First-principles data

Compound & Symmetry & System & Functional & Remark & Result \\
\hline
zb-ZnO:La with La on 4.17% of cation sites and compensating cation vacancies on 2.08% & - & unstressed, disorder represented by a single Zn₄₅La₂O₄₈ quasirandom cell & DFT (r2SCAN) & not checked against measurements & unit-cell parameter a 4.574 Å \\
SiO2 & P41212 & α-cristobalite structure & DFT (r2SCAN) & - & a-axis lattice constant 4.970 Å; cell parameter along the c axis 6.899 Å \\